Calculated properties

We ran DFT (r2SCAN) on wurtz-stannite AgCd2GaS4 and found that its maximum longitudinal piezoelectric stress coefficient is 0.38 C/m2, its maximum longitudinal piezoelectric strain constant is 7.4 pC/N, its largest shear piezoelectric strain coefficient is 12.1 pC/N, its abs(d_h) is 1.0 pC/N, its piezoelectric voltage constant g_33 maximized over crystal orientation is 85.7 mV m/N and its max. coupling kt² is 1.7 %.
When trigonal PdGeF6 (P-31c) (at T = 300 K) is calculated with DFT (r2SCAN), the κ_L along a is 5.9 W m-1 K-1, the κ_lat (b axis) is 5.9 W m-1 K-1 and the LTC along the c-axis is 7.3 W m-1 K-1.
We ran DFT (r2SCAN) on tetragonal Rb2Cu2TiS4 (P42/mcm) (at T = 600 K) and found that its intragranular κ_lat along the a axis (grain size 100 nm) is 0.96 W m-1 K-1, its lattice contribution to the thermal conductivity along b within one grain of size 100 nm is 0.96 W m-1 K-1 and its κ_L ∥ c (within one 100 nm grain) is 0.56 W m-1 K-1.
When trigonal BiFePtO6 (P-31c) is calculated with r2SCAN+U (remark: may be too low, without LO-TO splitting), the largest phonon frequency in the Brillouin zone is 614 cm-1.
When conduction-band electrons in trigonal Ag2Sc2TiS6 (P-31m) is calculated with r2SCAN+SOC (remark: The undoped crystal's own electrons and holes change the coefficient by 10 μV/K or more up to 10¹⁸ per cm³ at 600 K and up to 10¹⁹ at 900 K, and the second set's often at heavier doping and lower temperature too. Those values, of which some even have their sign reversed, hang on the gap, and on giving electrons and holes the same relaxation time. r2SCAN usually makes a gap too narrow. HSE06 gives these bands a gap of 1.23 eV), the thermoelectric power (TEP) at 600 K with doping of 1e+18 per cubic centimetre is -544 μV K⁻¹, the thermoelectric power (TEP) at 600 K with doping of 1e+19 per cubic centimetre is -469 μV K⁻¹, the thermoelectric power (TEP) at 600 K with doping of 1e+20 per cubic centimetre is -276 μV K⁻¹ and the thermoelectric power (TEP) at 600 K with doping of 1e+21 per cubic centimetre is -112 μV K⁻¹.
We ran hybrid DFT (HSE06) on K2Fe(SO4)2·2H2O (P-1) and found that its electronic part of the relative permittivity (ε_el) is 2.36, its refractive index n is 1.54, its birefringence δ is 0.050, its normal-incidence reflectance below the band gap is 0.045 and its electronic contribution to the polarizability is 16.5 Å³ per formula unit.
When conduction-band electrons in monoclinic ordered Ba0.5Sr0.5O2 (C2/m) is calculated with HSE06+SOC, the thermoelectric power (TEP) at 900 K with doping of 1e+18 per cubic centimetre is -691 μV K⁻¹, the thermoelectric power (TEP) at 900 K with doping of 1e+19 per cubic centimetre is -494 μV K⁻¹, the thermoelectric power (TEP) at 900 K with doping of 1e+20 per cubic centimetre is -305 μV K⁻¹ and the thermoelectric power (TEP) at 900 K with doping of 1e+21 per cubic centimetre is -157 μV K⁻¹.
When monoclinic InF2 (C2/m) is calculated with DFT (r2SCAN), the r.m.s. amplitude of vibration of indium parallel to the a axis at 298 K is 0.135 Å, the rms displacement of In along the b axis at 298 K is 0.104 Å, the rms vibrational amplitude of indium in the c direction at 298 K is 0.136 Å, the r.m.s. amplitude of vibration of fluorine parallel to the a axis at 298 K is 0.131 Å, the rms displacement of F along the b axis at 298 K is 0.127 Å and the rms vibrational amplitude of fluorine in the c direction at 298 K is 0.121 Å.
We ran HSE06+SOC on conduction-band electrons in rock salt CaO (Fm-3m) and found that its thermoelectric power (TEP) at 900 K with doping of 1e+18 per cubic centimetre is -668 μV K⁻¹, its thermoelectric power (TEP) at 900 K with doping of 1e+19 per cubic centimetre is -470 μV K⁻¹, its thermoelectric power (TEP) at 900 K with doping of 1e+20 per cubic centimetre is -275 μV K⁻¹ and its thermoelectric power (TEP) at 900 K with doping of 1e+21 per cubic centimetre is -107 μV K⁻¹.
When conduction-band electrons in orthorhombic SrPdP2O7 (Imma) is calculated with HSE06+SOC (remark: The electrons are so heavy that they may hop rather than move in bands, which the calculation assumes), the thermoelectric power (TEP) at 600 K with doping of 1e+18 per cubic centimetre is -742 μV K⁻¹, the thermoelectric power (TEP) at 600 K with doping of 1e+19 per cubic centimetre is -543 μV K⁻¹, the thermoelectric power (TEP) at 600 K with doping of 1e+20 per cubic centimetre is -345 μV K⁻¹ and the thermoelectric power (TEP) at 600 K with doping of 1e+21 per cubic centimetre is -144 μV K⁻¹.
When electrons in TlAgV2O6 (C2/c) is calculated with HSE06+SOC (remark: The electrons are so heavy that they may hop rather than move in bands, which the calculation assumes), the thermoelectric power (TEP) at 600 K with doping of 1e+18 per cubic centimetre is -826 μV K⁻¹, the thermoelectric power (TEP) at 600 K with doping of 1e+19 per cubic centimetre is -627 μV K⁻¹, the thermoelectric power (TEP) at 600 K with doping of 1e+20 per cubic centimetre is -429 μV K⁻¹ and the thermoelectric power (TEP) at 600 K with doping of 1e+21 per cubic centimetre is -229 μV K⁻¹.
When conduction-band electrons in trigonal BaAl2Ti2O8 (P-3) is calculated with r2SCAN+SOC (remark: The electrons are so heavy that they may hop rather than move in bands, which the calculation assumes), the thermoelectric power (TEP) at 300 K with doping of 1e+18 per cubic centimetre is -832 μV K⁻¹, the thermoelectric power (TEP) at 300 K with doping of 1e+19 per cubic centimetre is -634 μV K⁻¹, the thermoelectric power (TEP) at 300 K with doping of 1e+20 per cubic centimetre is -435 μV K⁻¹ and the thermoelectric power (TEP) at 300 K with doping of 1e+21 per cubic centimetre is -236 μV K⁻¹.
When tetragonal TbMn2Si2 (I4/mmm) is calculated with DFT (r2SCAN), the average linear thermal expansion coefficient at 100 K is 6.6 10⁻⁶/K, the average linear thermal expansion coefficient at 200 K is 10.6 10⁻⁶/K, the average linear thermal expansion coefficient at 300 K is 11.9 10⁻⁶/K, the average linear thermal expansion coefficient at 400 K is 12.4 10⁻⁶/K, the average linear thermal expansion coefficient at 500 K is 12.6 10⁻⁶/K and the average linear thermal expansion coefficient at 700 K is 12.7 10⁻⁶/K.
We ran DFT (r2SCAN) on orthorhombic SrWON2 (Pca21) (remark: signs depend on the cell's orientation) and found that its Pockels tensor component r33 is -11.0 pm/V, its Pockels tensor component r51 is -9.93 pm/V, its Pockels tensor component r42 is -9.62 pm/V, its Pockels tensor component r13 is 6.54 pm/V and its Pockels tensor component r23 is 0.16 pm/V.
We ran DFT (r2SCAN) on trigonal BiPtSbO6 (P-31c) (at T = 300 K) and found that its κ_L along a is 8.8 W m-1 K-1, its κ_lat (b axis) is 8.8 W m-1 K-1 and its LTC along the c-axis is 6.2 W m-1 K-1.
When rhombohedral Rb3Ag3P2 (R-3m) (at T = 300 K) is calculated with r2SCAN+rVV10, the lattice thermal conductivity (k_L) is 0.91 W m-1 K-1, the k_L (no isotope scattering) is 0.92 W m-1 K-1, the κ_ph with boundary scattering for 100 nm grains is 0.78 W m-1 K-1, the phononic thermal diffusivity is 0.64 mm²/s, the volumetric heat capacity at constant volume is 1.43 MJ/(m³ K) and the heat-capacity-weighted mean anharmonic linewidth relative to frequency (%) is 2.9.
When tetragonal Hf2NiRuSb2 (I-42d) is calculated with DFT (r2SCAN), the root-mean-square displacement of Hf along one axis at 0 K is 0.029 Å, the root-mean-square displacement of Ni along one axis at 0 K is 0.040 Å, the root-mean-square displacement of Ru along one axis at 0 K is 0.031 Å and the root-mean-square displacement of Sb along one axis at 0 K is 0.032 Å.
We ran DFT (r2SCAN) on cubic CuSc5Se8 (F-43m) and found that its root-mean-square displacement of Cu along one axis at 298 K is 0.124 Å, its root-mean-square displacement of Sc along one axis at 298 K is 0.102 Å and its root-mean-square displacement of Se along one axis at 298 K is 0.100 Å.
We ran r2SCAN+SOC on holes in monoclinic Rb3HSe2O8 (C2/c) (remark: The holes are so heavy that they may hop rather than move in bands, which the calculation assumes) and found that its thermoelectric power (TEP) at 600 K with doping of 1e+18 per cubic centimetre is 810 μV K⁻¹, its thermoelectric power (TEP) at 600 K with doping of 1e+19 per cubic centimetre is 611 μV K⁻¹, its thermoelectric power (TEP) at 600 K with doping of 1e+20 per cubic centimetre is 413 μV K⁻¹ and its thermoelectric power (TEP) at 600 K with doping of 1e+21 per cubic centimetre is 219 μV K⁻¹.
We ran DFT (r2SCAN) on monoclinic CsHSeO4 (P21/c) (remark: without LO-TO splitting) and found that its highest optical phonon frequency at Γ is 2898 cm-1.
We ran r2SCAN+rVV10 on tetragonal Cu2CrSe4 (I-42m) (at T = 600 K) and found that its frequency at 50% cumulative lattice thermal conductivity for 100 nm grains is 47 cm-1 and its frequency at 90% cumulative lattice thermal conductivity for 100 nm grains is 116 cm-1.
When Ba4PbCl10 (R-3m) is calculated with r2SCAN+rVV10, the largest phonon frequency in the Brillouin zone is 210 cm-1, the frequency of the uppermost LO branch as q → 0 is 210 cm-1, the mean phonon frequency is 123 cm-1, the equivalent Debye temperature for the first phonon frequency moment is 235 K, the width of the largest phonon bandgap is 0 cm-1 and the ZPVE is 22.8 meV atom⁻¹.
We ran DFT (r2SCAN) on hexagonal WCoP2 (P63/mmc) and found that its phonon contribution to the Helmholtz free energy (T = 50 K) is 49 meV atom⁻¹, its phonon contribution to the Helmholtz free energy (T = 100 K) is 47 meV atom⁻¹, its phonon contribution to the Helmholtz free energy (T = 200 K) is 36 meV atom⁻¹, its phonon contribution to the Helmholtz free energy (T = 298 K) is 16 meV atom⁻¹, its phonon contribution to the Helmholtz free energy (T = 600 K) is -85 meV atom⁻¹ and its phonon contribution to the Helmholtz free energy (T = 1000 K) is -277 meV atom⁻¹.
When conduction-band electrons in trigonal Ag2ScInO4 (P-3m1) is calculated with HSE06+SOC, the thermoelectric power (TEP) at 900 K with doping of 1e+18 per cubic centimetre is -523 μV K⁻¹, the thermoelectric power (TEP) at 900 K with doping of 1e+19 per cubic centimetre is -327 μV K⁻¹ and the thermoelectric power (TEP) at 900 K with doping of 1e+20 per cubic centimetre is -146 μV K⁻¹.